When the reaction [C2H3O2]* + Ru(PhEt)(Et-chd) → [C2H3O2]Ru(PhEt)* + Et-chd (Ru(PhEt)(Et-chd) = (1-ethyl-1,4-cyclohexadiene)(ethylbenzene)ruthenium) at a full inhibitor layer of acetic acid (bound by AcOH + OH* → C2H3O2* + H2O; 3.4 per nm²), less one molecule per cell, on amorphous SiO2 with 4.1 OH per nm² (1.45 nm² cell, gas at 10 Pa) is calculated with transition-state theory on optB88-vdW//r²SCAN+rVV10 (remark: not checked against measurements; crowded by its periodic images; from a constrained structure, not a true saddle; one patch of a glass that a learned potential made; the products lie above the transition state; the slab has a lower form; with estimated vibrations), the log10 k<sub>fwd</sub> (k<sub>fwd</sub> in s⁻¹, adsorbed reactant) at 250 °C is -11.2.
We ran transition-state theory on HSE06-D3(BJ)//r²SCAN+rVV10 on the reaction [C5HF6O2]* + MoCl5 → Cl* + [C5HF6O2]MoCl4 at a full inhibitor layer of hexafluoroacetylacetone (enol) (bound by Hhfac + OH* → C5HO2F6* + H2O; 2.7 per nm²), less one molecule per cell, on amorphous Al2O3 with 7.2 OH per nm² (1.11 nm² cell, gas at 10 Pa) (remark: not checked against measurements; from a constrained structure, not a true saddle; one patch of a glass that a learned potential made; the slab has a lower form; the true top may be higher; with estimated vibrations) and found that its log10 k<sub>fwd</sub> (k<sub>fwd</sub> in s⁻¹, adsorbed reactant) at 400 °C is 1.8.